{"formula": "NaSr2AcTe4", "sg": "P2/m", "xc": "r2SCAN+rVV10", "hole mass (at 11° from [101]) [m_e]": 0.66, "hole mass (across that direction) [m_e]": 1.2}
{"formula": "Ca₂LaRh₂", "sg": "No. 71", "xc": "r2SCAN", "absorption of a small sphere in water (400 to 700 nm) [μm²/μm³]": 16, "absorption of a small sphere in water (700 to 1350 nm) [μm²/μm³]": 6.4}
{"formula": "IrRuW₂", "sg": "No. 51", "xc": "r2SCAN", "colour CIELAB (L*)": 81, "colour CIELAB (a*)": 0.00, "colour CIELAB (b*)": -3, "colour CIELAB (C*)": 3}
{"formula": "LiSc(IO3)4", "sg": "P-1", "xc": "r2SCAN+rVV10", "mean Bader basin volume (Li) [Å³]": 3.2, "mean Bader basin volume (Sc) [Å³]": 8.3, "mean Bader basin volume (I) [Å³]": 16.1, "mean Bader basin volume (O) [Å³]": 15.6}
{"formula": "PPt₅Zr", "sg": "No. 123", "xc": "r2SCAN", "shear modulus [GPa]": 62.1, "Young's modulus [GPa]": 171, "Poisson ratio": 0.38, "density [g/cm³]": 16.4, "hydrostatic bulk modulus [GPa]": 229, "universal anisotropy index": 0.52}
{"formula": "LaRh₂Sb₂", "sg": "No. 129", "xc": "r2SCAN", "electrons per atom (filled shells, Sb 5s)": 1.5, "band centre from the Fermi level (filled shells, Sb 5s) [eV]": -10.20, "electrons per atom (filled shells, Sb 5p)": 3.3, "band centre from the Fermi level (filled shells, Sb 5p) [eV]": -3.83}
{"formula": "BaCuF₆Pd", "sg": "No. 5", "xc": "r2SCAN", "elastic constant (C46) [GPa]": -8.3}
{"formula": "HgKO₈Ru₂", "sg": "No. 2", "xc": "r2SCAN", "energy above hull [meV/atom]": 90, "cohesive energy [eV/atom]": 3.97, "density [g/cm³]": 5.06, "formation energy with spin-orbit coupling [eV/atom]": -0.916}
{"formula": "ScSe₃Sn", "sg": "No. 36", "xc": "r2SCAN+rVV10", "plasma frequency [eV]": 2.49, "rms Fermi velocity [×10⁵ m/s]": 5.84, "resistivity times mean free path [×10⁻¹⁶ Ω m²]": 46.9, "lowest plasma frequency [eV]": 0.45, "highest plasma frequency [eV]": 3.52, "resistivity times mean free path along best axis [×10⁻¹⁶ Ω m²]": 24.6}
{"formula": "AgO₃Ru", "sg": "No. 167", "xc": "HSE06", "calculated least direct gap [eV]": 1.67}
{"formula": "MgNZr₃", "sg": "No. 63", "xc": "r2SCAN", "formation energy [eV per atom]": -0.80}
{"formula": "Ag₂La₂Zn₃", "sg": "No. 12", "xc": "r2SCAN", "elastic constant (C44) [GPa]": 21.0, "elastic constant (C55) [GPa]": 12.4, "elastic constant (C66) [GPa]": 26.0, "elastic constant (C15) [GPa]": 3.9, "elastic constant (C25) [GPa]": -10.3, "elastic constant (C35) [GPa]": -12.8}
{"formula": "Ba₃Nb₂O₉Sn", "sg": "No. 164", "xc": "HSE06", "calculated least direct gap [eV]": 2.06, "calculated band gap with spin-orbit coupling [eV]": 2.04, "calculated least direct gap with spin-orbit coupling [eV]": 2.04}
{"formula": "Ag₂BaGeTe₄", "sg": "No. 23", "xc": "r2SCAN+rVV10", "permittivity at 633 nm (ε1)": 13, "permittivity at 633 nm (ε2)": 3.5}
{"formula": "Ca2CoAl4Ge2", "sg": "I4/mmm", "xc": "r2SCAN", "states at the Fermi level [per eV per atom]": 0.23}
{"formula": "CuLaS₃Sr", "sg": "No. 63", "xc": "r2SCAN", "nearest neighbours (Cu–S) [Å]": 2.33, "nearest neighbours (La–S) [Å]": 2.87, "nearest neighbours (Sr–S) [Å]": 3.03}
{"formula": "Ni₂Rh₆W", "sg": "No. 12", "xc": "r2SCAN", "magnetisation [T]": 0.13, "spin polarisation at Fermi level [%]": -4}
{"formula": "BiCsNaRb", "sg": "No. 164", "xc": "r2SCAN+rVV10 shifted to the HSE06 gap", "refractive index at long wavelengths": 2.80, "electronic permittivity": 7.82, "refractive index at 589 nm": 3.15, "birefringence at long wavelengths": 0.168, "birefringence at 589 nm": 0.328, "onset of direct absorption at 1 per μm [eV]": 0.78}
{"formula": "LaNi₃", "sg": "No. 166", "xc": "r2SCAN", "resistivity times mean free path along worst axis [×10⁻¹⁶ Ω m²]": 27.0, "spin polarisation of current [%]": 21}
{"formula": "CsMnTe₃Y", "sg": "No. 63", "xc": "r2SCAN+rVV10", "formation energy [eV per atom]": -1.34}
{"formula": "Y5In2Ga", "sg": "Pbam", "xc": "r2SCAN", "permittivity at 633 nm (ε1)": -3.9, "permittivity at 633 nm (ε2)": 16}
{"formula": "CaGa₂Pt₂Ti", "sg": "No. 164", "xc": "r2SCAN", "permittivity at 633 nm (ε1)": 1.2, "permittivity at 633 nm (ε2)": 16}
{"formula": "Sc₃Sn₂Zr", "sg": "No. 65", "xc": "r2SCAN", "permittivity at 633 nm (ε1)": 0.36, "permittivity at 633 nm (ε2)": 19}
{"formula": "As₂LuNi₄", "sg": "No. 136", "xc": "r2SCAN", "formation energy [eV per atom]": -0.62}